Calculated properties

Calculations on an O atom (bonded to 1 Ga and 2 Zn; 3.09 Å from the defect) at interstitial H (charge +1; as a hydroxyl; nearest metals Zn at 2.4 Å, Ga at 2.5 Å, Zn at 2.6 Å, Zn at 2.8 Å and Zn at 2.9 Å) in amorphous In-Ga-Zn oxide (In:Ga:Zn = 1:3:6) with LAK on r2SCAN geometries (remark: such values missed their lab check; a learned potential made the glass) yield a ¹⁷O QCC (C_Q) of 3.61 MHz.

With HSE06 on r2SCAN geometries, we obtain for an O atom (bonded to 1 In, 1 Ga and 1 Zn; 3.49 Å from the defect) at an O vacancy (charge 0; the missing O was bonded to 2 In and 1 Ga; nearest metals In at 1.9 Å, In at 2.0 Å, Ga at 2.9 Å, Zn at 3.9 Å and Zn at 4.0 Å) in low-density amorphous structure of InGaZnO4 at 5.53 grams per cubic centimetre (remark: such values missed their lab check; a learned potential made the glass) a ¹⁷O QCC (C_Q) of 5.53 MHz.

Calculations on an O atom (bonded to 3 In and 1 Zn; to 2 In and 1 Zn without the defect; 2.96 Å from the defect) at interstitial H (charge -1; as H on metal; nearest metals In at 1.7 Å, In at 3.1 Å, In at 3.3 Å, Ga at 3.6 Å and Zn at 3.7 Å) in amorphous In-Ga-Zn-O (In:Ga:Zn = 3:1:2) with r2SCAN (remark: such values missed their lab check; a learned potential made the glass; usually not the lowest form at this charge) yield a ¹⁷O QCC (C_Q) of -3.43 MHz and an electric field gradient asymmetry parameter of 0.44.

With HSE06 on r2SCAN geometries, we obtain for an O atom (bonded to 2 In and 2 Zn; 3.37 Å from the defect) at interstitial H (charge -1; as a hydroxyl; nearest metals Zn at 2.4 Å, Ga at 2.5 Å, Zn at 2.6 Å, In at 2.8 Å and In at 3.0 Å) in amorphous In-Ga-Zn-O (In:Ga:Zn = 5:1:6) (remark: such values missed their lab check; a learned potential made the glass; it may ionize in a larger cell; metals trap two of the electrons, and in HSE06 such forms are almost never as stable as charge +1) a ¹⁷O QCC (C_Q) of 2.94 MHz.

Calculations on an O atom (bonded to 4 In; 2.65 Å from the defect) at interstitial H (charge -1; as H on metal; nearest metals In at 1.9 Å, In at 2.2 Å, In at 2.6 Å, In at 3.2 Å and In at 3.3 Å) in amorphous In-Ga-Zn-O (In:Ga:Zn = 10:1:1) with LAK on r2SCAN geometries (remark: such values missed their lab check; a learned potential made the glass; usually not the lowest form at this charge) yield a ¹⁷O QCC (C_Q) of 1.04 MHz.

Calculations on an O atom (bonded to 1 In and 2 Zn; 3.98 Å from the defect) at interstitial H (charge -1; as H on metal; nearest metals Zn at 1.6 Å, In at 2.0 Å, In at 3.3 Å, Ga at 3.4 Å and In at 3.6 Å) in amorphous In-Ga-Zn-O (In:Ga:Zn = 2:2:1) with HSE06 on r2SCAN geometries (remark: such values missed their lab check; a learned potential made the glass; usually not the lowest form at this charge; includes a lasting rearrangement of the glass) yield a ¹⁷O QCC (C_Q) of 5.00 MHz.

With r2SCAN, we obtain for an O atom (bonded to 1 Ga and 2 Zn; 2.12 Å from the defect) at an O vacancy (charge +2; the missing O was bonded to 1 In and 2 Ga; nearest metals In at 1.8 Å, Ga at 2.1 Å, Ga at 2.9 Å, Zn at 3.2 Å and Ga at 3.3 Å) in amorphous In-Ga-Zn-O (In:Ga:Zn = 1:2:1) (remark: such values missed their lab check; a learned potential made the glass) a ¹⁷O QCC (C_Q) of -2.37 MHz and an electric field gradient asymmetry parameter of 0.59.

Calculations on an O atom (bonded to 1 In, 2 Ga and 1 Zn; 3.59 Å from the defect) at interstitial H (charge -1; as H on metal; nearest metals Zn at 1.6 Å, Zn at 1.7 Å, In at 2.6 Å, Ga at 2.9 Å and Zn at 3.2 Å) in amorphous In-Ga-Zn-O (In:Ga:Zn = 2:1:1) with LAK on r2SCAN geometries (remark: such values missed their lab check; a learned potential made the glass; usually not the lowest form at this charge; includes a lasting rearrangement of the glass) yield a ¹⁷O QCC (C_Q) of -3.02 MHz.